Computed values

single Cu adatom on the W_0.75Ir_0.25 top layer of W(110)
functional: RPBE
remark: the same calculation in r2SCAN+rVV10 missed its lab check on metal adatoms; the added element's arrangement is assumed
E$_{ads}$ (vs. isolated atom, negative = bound): -3.022 eV

adsorbed Ir monomer on Cu(111) stretched biaxially by 3%
functional: RPBE
remark: the same calculation in r2SCAN+rVV10 missed its lab check on metal adatoms; functionals disagree on its spin
E$_{ads}$ (vs. isolated atom, negative = bound): -3.609 eV

isolated Ir(ads) on biaxially strained Ru(0001) (ε = −3%, compressive)
functional: PBEsol
remark: the same calculation in r2SCAN+rVV10 missed its lab check on metal adatoms
E$_{ads}$ (vs. isolated atom, negative = bound): -6.588 eV

single Cu adatom on one layer of pseudomorphic Nb on Ta(110)
functional: r²SCAN+rVV10
remark: this method missed its lab check on metal adatoms; the added element's arrangement is assumed
E$_{ads}$ (vs. isolated atom, negative = bound): -3.734 eV

lone Co ad-atom on Os(0001)
functional: RPBE
remark: the same calculation in r2SCAN+rVV10 missed its lab check on metal adatoms
E$_{ads}$ (vs. isolated atom, negative = bound): -3.844 eV

lone Mo adatom on an Zn-doped Mo(110) surface (1/4 of top-layer sites substituted)
functional: PBEsol
remark: the same calculation in r2SCAN+rVV10 missed its lab check on metal adatoms; the added element's arrangement is assumed
E$_{ads}$ (vs. isolated atom, negative = bound): -5.807 eV

lone Ag ad-atom on Pt(111)
functional: PBEsol
remark: the same calculation in r2SCAN+rVV10 missed its lab check on metal adatoms
E$_{ads}$ (vs. isolated atom, negative = bound): -2.894 eV

single adsorbed Rh atom on Rh(111) with C coadsorbed at 0.25 ML
functional: RPBE
remark: the same calculation in r2SCAN+rVV10 missed its lab check on metal adatoms; the added element's arrangement is assumed
E$_{ads}$ (vs. isolated atom, negative = bound): -6.155 eV